Calculations on orthorhombic Li-Pt-Cu compound LiPtCu (No. 74) with PBEsol yield a density of states within about 0.2 eV of the Fermi energy of 0.366 states/eV per atom, a Hill-averaged shear modulus G$_H$ of 58.54 GPa, a Hill Young's modulus E$_H$ of 151.5 GPa, a Poisson's ratio (Hill) of 0.294, a polycrystalline longitudinal sound velocity of 4.471 km/s and a speed of sound (shear waves, polycrystal) of 2.415 km/s.
With r2SCAN, we obtain for orthorhombic Co-Au-Al compound Co$_3$Au$_3$Al$_2$ (No. 69) a density of states within about 0.2 eV of the Fermi energy of 0.446 states/eV per atom, an electron spin polarization in an energy window around E$_F$ of -14.34 % and a highest spin magnetic moment among all atomic sites of 1.622 Bohr magnetons.
Calculations on SnS (P63/mmc) with rVV10 yield a density of states within about 0.2 eV of the Fermi energy of 0.115 states/eV per atom, a Hill-averaged shear modulus G$_H$ of 22.13 GPa, a Hill Young's modulus E$_H$ of 58.14 GPa and a relative energy vs. the Pnma polymorph of 110.4 meV atom⁻¹. When SnS (Pnma) is measured, the shear modulus is 14.5 GPa (ultrasonic pulse echo) and the Young's modulus is 39.6 GPa (ultrasonic pulse echo).
Calculations on hexagonal CuMoN$_2$ (copper molybdenum nitride) (No. 194) with PBE yield a density of states within about 0.2 eV of the Fermi energy of 0.673 states/eV per atom, an electron spin polarization in an energy window around E$_F$ of -43.90 % and a highest spin magnetic moment among all atomic sites of 0.321 Bohr magnetons.
With r2SCAN, we obtain for orthorhombic W-Mo-Rh-Co compound WMoRhCo (No. 47) (under 7.5 GPa pressure) a density of states within about 0.2 eV of the Fermi energy of 0.498 states/eV per atom and a mean Fermi speed of 6.411 10⁵ m/s.
With PBEsol+D3, we obtain for rhombohedral Cd$_2$BiCl (cadmium bismuth chloride) (No. 166) a density of states within about 0.2 eV of the Fermi energy of 0.332 states/eV per atom and a mean Fermi speed of 6.833 10⁵ m/s.
With PBE, we obtain for orthorhombic Ti-W-Al-Ru compound TiWAl$_2$Ru$_2$ (No. 44) (using the TiWAl$_2$Co$_2$ cell parameters) a density of states within about 0.2 eV of the Fermi energy of 1.012 states/eV per atom.
Calculations on orthorhombic TaNbO$_4$ (tantalum niobium oxide) (No. 65) (under 9 GPa pressure) with PBEsol yield a density of states within about 0.2 eV of the Fermi energy of 0.440 states/eV per atom.
With r2SCAN+D3(BJ), we obtain for InTe (P63/mmc) a density of states within about 0.2 eV of the Fermi energy of 0.303 states/eV per atom, a mean Fermi speed of 8.622 10⁵ m/s and a relative energy vs. the R3m polymorph of 70.31 meV atom⁻¹.
Calculations on trigonal Pt$_3$TeSe$_5$ (No. 156) with rev-vdW-DF2 yield a density of states within about 0.2 eV of the Fermi energy of 0.362 states/eV per atom.
With PBEsol, we obtain for B2 LaMg (Pm-3m) a density of states within about 0.2 eV of the Fermi energy of 0.999 states/eV per atom and a mean Fermi speed of 3.646 10⁵ m/s.
Calculations on Cd2SeTe (P-6m2) (at 6 GPa) with optB86b-vdW yield a density of states within about 0.2 eV of the Fermi energy of 0.168 states/eV per atom and a mean Fermi speed of 4.446 10⁵ m/s.
Calculations on Fe3CoB4 (Imm2) (-0.5% uniaxial strain along [100]) with SCAN yield a density of states within about 0.2 eV of the Fermi energy of 0.380 states/eV per atom, an electron spin polarization in an energy window around E$_F$ of -41.65 %, a highest spin magnetic moment among all atomic sites of 1.965 Bohr magnetons, an E(ε) − E(0) of 0.210 meV atom⁻¹ and a uniaxial normal stress (compression negative) of -1.867 GPa.
With r2SCAN, we obtain for orthorhombic TaHf$_2$NbSi$_4$ (tantalum hafnium niobium silicide) (No. 47) a density of states within about 0.2 eV of the Fermi energy of 0.411 states/eV per atom.
Calculations on hexagonal Hf-V compound HfV (No. 187) with PBE yield a density of states within about 0.2 eV of the Fermi energy of 1.389 states/eV per atom, a mean Fermi speed of 2.229 10⁵ m/s, an electron spin polarization in an energy window around E$_F$ of 53.29 % and a highest spin magnetic moment among all atomic sites of 1.099 Bohr magnetons.
With PBE+D3(BJ), we obtain for trigonal Zr$_2$S$_3$Te (No. 156) (+3% (0001) biaxial strain) a density of states within about 0.2 eV of the Fermi energy of 0.430 states/eV per atom, an E(ε) − E(0) of 15.29 meV atom⁻¹ and a ⟨σ$_∥$⟩ (tension positive) of 3.382 GPa.
With PBE, we obtain for orthorhombic Mn-Cu compound MnCu$_3$ (No. 65) (remark: not the ground state) a density of states within about 0.2 eV of the Fermi energy of 0.460 states/eV per atom, a mean Fermi speed of 4.384 10⁵ m/s, an electron spin polarization in an energy window around E$_F$ of -29.38 % and a highest spin magnetic moment among all atomic sites of 3.182 Bohr magnetons.
With r2SCAN, we obtain for YbGeP2 (P3m1) (remark: doubtful: the cell's symmetry or starting geometry may have kept it from a lower structure) a density of states within about 0.2 eV of the Fermi energy of 0.291 states/eV per atom and a mean Fermi speed of 2.952 10⁵ m/s.
With PBE, we obtain for TaMoS2Se2 (P3m1) (-3% biaxial strain in the (0001) plane) a density of states within about 0.2 eV of the Fermi energy of 0.437 states/eV per atom.
Calculations on TiMoRe2 (Fm-3m) (-1% biaxial strain in the (110) plane) with SCAN yield a density of states within about 0.2 eV of the Fermi energy of 0.292 states/eV per atom, a mean Fermi speed of 4.507 10⁵ m/s, an E(ε) − E(0) of 5.516 meV atom⁻¹ and a ⟨σ$_∥$⟩ (tension positive) of -5.923 GPa.
Calculations on Mo5Ag2 (Fmmm) (-2.25% biaxial strain in the (001) plane) with TPSS yield a density of states within about 0.2 eV of the Fermi energy of 0.699 states/eV per atom.
Calculations on monoclinic PtCoGeSi (No. 6) (+1.5% (100) biaxial strain) with PBE yield a density of states within about 0.2 eV of the Fermi energy of 0.210 states/eV per atom.
With SCAN, we obtain for rutile NbO$_2$ (No. 136) (under 4 GPa pressure) a density of states within about 0.2 eV of the Fermi energy of 0.434 states/eV per atom.
Calculations on Zn2InAs (P63/mmc) (at 2 GPa) with r2SCAN yield a density of states within about 0.2 eV of the Fermi energy of 0.318 states/eV per atom.